DFT results

| Compound | System | Method | Remark | Result |
|---|---|---|---|---|
| Te-Ge-Se-S glass (32 at.% Ge, 13 at.% Se and 5 at.% S, balance Te) | - | r2SCAN+rVV10 | a learned potential made the glass; this method failed its lab check; its conductivities tend to be low | κAF at room temperature 0.129 W m⁻¹ K⁻¹; α(300 K) 0.106 mm²/s |
| In₂O₃ glass | calcium incorporated on the indium site (Ca_{In}) | hybrid DFT (HSE06) | this method failed its lab check; a learned potential made the glass | site-to-site spread (1σ) of the (0/-1) transition level above the valence band maximum 0.20 eV |